{"formula": "monoclinic Cu1 S2 Sm1", "sg": "P21/c, No. 14", "xc": "HSE06", "remark": "4f levels left out", "computed least direct gap [eV]": 2.10, "computed band gap with spin-orbit coupling [eV]": 2.09}
{"formula": "HfTi5C4", "sg": "C2/m", "case": "interstitial Be", "xc": "r2SCAN", "binding energy of one added Be atom [eV]": -1.16, "volume that one added Be atom takes up [Å³]": 7.6, "change of the cell's net moment with one Be atom added [μB]": 0.00}
{"formula": "monoclinic Se1 Te1 Ti1", "sg": "P21/m, No. 11", "xc": "r²SCAN+D4", "volume [Å³/atom]": 26}
{"formula": "tetragonal Ag1 Cu1 Ge1 Te4 Zn1", "sg": "I-4, No. 82", "xc": "r2SCAN", "shear modulus [GPa]": 22, "Young's modulus [GPa]": 57}
{"formula": "hexagonal K1 Sb1 Sn1", "sg": "P63mc, No. 186", "xc": "HSE06", "computed least direct gap [eV]": 0.78}
{"formula": "monoclinic O9 Sr2 V3", "sg": "Cc, No. 9", "xc": "r²SCAN+U", "largest atomic moment [μB]": 0.71, "magnetisation [T]": 0.00, "lead of parallel spins over the best other order [meV per magnetic atom]": -4}
{"formula": "Y3Cu2Ga9", "sg": "Immm", "case": "(031) surface", "xc": "r2SCAN", "work function [eV]": 3.7}
{"formula": "orthorhombic Cl1 O4 Y3", "sg": "Cmcm, No. 63", "xc": "an optimally tuned hybrid (PBE-based, with a spin-orbit correction)", "computed excess of the least direct gap over the band gap, by the optimally tuned hybrid [eV]": 0.00}
{"formula": "tetragonal Mo5 Nb3", "sg": "P4/mmm, No. 123", "xc": "r2SCAN", "formation energy [eV/atom]": -0.1}
{"formula": "cubic Cu28 La3 Lu1 O48", "sg": "Fm-3, No. 202", "xc": "r²SCAN+U", "density [g/cm³]": 6.75, "energy above competing phases [meV/atom]": 92}
{"formula": "trigonal Al1 H2 Sc2", "sg": "P-3m1, No. 164", "xc": "r2SCAN", "formation energy [eV/atom]": -0.5}
{"formula": "monoclinic As1 Sc5 Te5", "sg": "C2/m, No. 12", "xc": "r²SCAN+rVV10", "shear modulus [GPa]": 41, "Young's modulus [GPa]": 100}
{"formula": "kotulskite (PdTe)", "sg": "P63/mmc, No. 194", "case": "(10-11)-oriented surface", "xc": "LDA", "work function [eV]": 4.9}
{"formula": "triclinic Ga3 N5 Sr3", "sg": "P-1, No. 2", "xc": "r2SCAN", "shear modulus [GPa]": 49, "Young's modulus [GPa]": 127}
{"formula": "monoclinic As1 Cd2 P3 Si2", "sg": "C2, No. 5", "xc": "r2SCAN", "shear modulus [GPa]": 40, "Young's modulus [GPa]": 104}
{"formula": "(0001)-oriented MgZn2-type YRu2 surface", "xc": "r²SCAN+rVV10", "surface energy [J/m2]": 2.2}
{"formula": "orthorhombic O4 V1 W1", "sg": "Pbcn, No. 60", "xc": "r2SCAN", "bulk modulus [GPa]": 237}
{"formula": "Hf5NbSi4", "sg": "P4/m", "xc": "r2SCAN", "elongation of the equilibrium shape": 1, "flatness of the equilibrium shape": 1, "mean surface energy of the equilibrium shape [J/m²]": 2.24, "formation energy of a 5 nm particle [eV per atom]": -0.544, "sphericity of the equilibrium shape": 0.96}
{"formula": "rhombohedral Re1 Sn15 Te16", "sg": "R3m, No. 160", "xc": "r²SCAN+rVV10", "remark": "the magnetic order is undecided", "net magnetic moment [μB/atom]": 0.0}
{"formula": "orthorhombic Ba1 O6 Te2", "sg": "Cmcm, No. 63", "xc": "r²SCAN+rVV10", "density [g/cm³]": 6.24, "energy above competing phases [meV/atom]": -27, "cohesive energy [eV/atom]": 4.45}
{"formula": "orthorhombic Bi1 La1 Sn1", "sg": "Cmcm, No. 63", "xc": "PBEsol", "density [g/cm³]": 8.60, "energy above competing phases [meV/atom]": 2, "states at Fermi level [per eV per atom]": 0.41}
{"formula": "orthorhombic Mo2 O11 P2", "sg": "Pnma, No. 62", "xc": "r²SCAN+U", "free energy of adsorbed OH [eV]": 2.57, "overpotential of oxygen evolution [V]": 1.34, "free energy of the step from OH to O [eV]": 2.29, "distance from 1.6 eV of the free energy of the step from OH to O [eV]": 0.69}
{"formula": "SrRh2P2", "sg": "I4/mmm", "case": "(103) surface", "xc": "r2SCAN", "surface energy [J/m2]": 0.8}
{"formula": "tetragonal Br2 Na4 O1", "sg": "I4/mmm, No. 139", "xc": "r²SCAN+rVV10", "depth of the self-trapped hole's level [eV]": 1.53, "hole self-trapping energy [eV]": 0.624}
{"formula": "NbW5", "sg": "Cmmm", "xc": "r2SCAN", "formation energy [eV/atom]": 0.0}
{"formula": "ZrMo2O8", "sg": "Pmn21", "case": "(010) surface", "xc": "the study of adsorption in HSE06+D4 (starting from r²SCAN's structures)", "adsorption energy of CO by HSE06+D4 [eV]": -0.56}
{"formula": "HgZnSn2Sb4", "sg": "I-4", "xc": "r²SCAN+rVV10", "density [g/cm³]": 6.30, "energy above competing phases [meV/atom]": 26, "cohesive energy [eV/atom]": 2.59, "states at Fermi level [per eV per atom]": 0.00}
{"formula": "tetragonal Ag4 Bi1 In4 Te16 Zn7", "sg": "I-4, No. 82", "xc": "HSEsol", "density [g/cm³]": 5.96, "energy above competing phases [meV/atom]": 73}
{"formula": "AgGaP2S6", "sg": "C2", "xc": "r²SCAN+D4", "bulk modulus [GPa]": 34}
{"formula": "(0001)-oriented rhombohedral Sb2 Sn1 Te4 surface", "sg": "R3m, No. 160", "xc": "r²SCAN+rVV10", "surface energy [J/m2]": 0.2}
{"formula": "Ta6C3N", "sg": "R3", "xc": "r2SCAN", "density [g/cm³]": 14.91, "energy above competing phases [meV/atom]": 74, "cohesive energy [eV/atom]": 8.30, "states at Fermi level [per eV per atom]": 0.45}
{"formula": "(310)-oriented orthorhombic Au3 Ga2 Rb1 surface", "sg": "Pnma, No. 62", "xc": "r2SCAN", "work function [eV]": 3.6}